We ran r²SCAN+rVV10 on ordered Sr$_{0.5}$Ca$_{0.5}$S in P4/mmm, tetragonal and found that its net magnetic moment μ is 0.00 Bohr magnetons per atom. When BaTiTeO6 in P-31c (no spin) is calculated with GGA-PBE, the ΔH$_f$ is -2.23 eV per atom. We ran G₀W₀@HSE06 on Ba$_4$PdH$_2$F$_6$ in I4/mmm, tetragonal and found that its lowest direct QP gap from one-shot GW starting from HSE06 is 3.09 eV and its smallest vertical gap relative to the band gap E$_g$, both from HSE06-based G₀W₀ is 0.47 eV. When Cr$_2$SiO$_7$ in P1, triclinic is calculated with r²SCAN+U (remark: the magnetic order is undecided), the net magnetic moment μ is 0.20 Bohr magnetons per atom. When CrTiOBr$_7$ in Fmm2, orthorhombic is calculated with GGA-PBE, the site magnetic moment (max.) is 1.76 μ_B, the magnetisation μ$_{0M}$ is 0.02 T and the FM stabilisation energy against the most favourable competing order is 0.0 meV per magnetic atom. We ran HSE on LaSeS in P21/c and found that its calculated direct gap E$_g$^dir is 1.55 eV. We ran r²SCAN on Ba5TlGe2 in I4/mcm and found that its crystallographic density D$_x$ is 5.27 g/cm³. We ran r²SCAN on CoPd$_3$Al$_6$ intermetallic in P3m1, trigonal and found that its ΔH$_f$ is -0.68 eV per atom.